- diamond-cubic Ge, sulfur on a lattice site paired with an oxygen interstitial, at the measured lattice, charge +1, spin 1/2, about C1 symmetry, nucleus: Ge with 4 Ge at 2.44 to 2.45 Å, 6.11 Å from the atom with the most spin: PBEsol on HSE06 geometries (remark: the isotropic part lacks core polarization) isotropic ⁷³Ge hyperfine coupling a -17.5 MHz, axial ⁷³Ge hyperfine coupling b (A∥ = a + 2b) -0.70 MHz